SevenNet-0 (machine-learned potential) gives Nb$_{2}$MoRu$_{9}$ (P-3m1, no. 164) a formation energy of -0.1 eV/atom.

r2SCAN+rVV10 predicts that TiZrNi (I4mm) has a formation energy of -0.2 eV/atom.

rev-vdW-DF2 predicts that ZrRh2Cu (P4/mmm) has a formation energy of -0.6 eV/atom.

r²SCAN predicts that Rb$_{3}$AuI$_{2}$ (I4/mmm, no. 139) has a formation energy of -1.3 eV/atom.

LDA predicts that KNbO$_{2}$ (R3m, no. 160) has a formation energy of -2.5 eV/atom.

SevenNet-l3i5 (machine-learned potential) predicts that YNiSi (P-6m2, no. 187) (remark: doubtful: it relaxed to a cell whose proportions differ from the given one's by over 8%) has a formation energy of -0.8 eV/atom.

PET-OMat-S (machine-learned potential) gives Sc4GaPS2 (P2/m) a formation energy of -1.4 eV/atom.

r2SCAN+D3(BJ) gives HfZr$_{2}$S$_{6}$ (C2/m, no. 12) a formation energy of -1.9 eV/atom.

PET-OMAD-S (machine-learned potential) predicts that Pt10SnGe (P-1) has a formation energy of -0.2 eV/atom.

HSE06 gives Ti$_{2}$CrN (P-3m1, no. 164) a formation energy of -0.8 eV/atom.

PBEsol gives In$_{2}$B$_{2}$P$_{3}$Sb (R3m, no. 160) a formation energy of 0.1 eV/atom.

HSE06 gives SnPbC$_{3}$Si$_{3}$ (Pm, no. 6) a formation energy of 0.6 eV/atom.